Simulation summary

compound & space group & method & result \\
\hline
monoclinic CrV3W & C2/m & r2SCAN & V-3d N(E_F) per eV per V atom 1.09; W-5d N(E_F) per eV per W atom 0.39; Cr-3d N(E_F) per eV per Cr atom 0.79 \\
Sc8Co2In & C2/m & r2SCAN & Sc-3d N(E_F) per eV per Sc atom 0.79; Co-3d N(E_F) per eV per Co atom 0.35; In-5s N(E_F) per eV per In atom 0.011; In-5p N(E_F) per eV per In atom 0.27 \\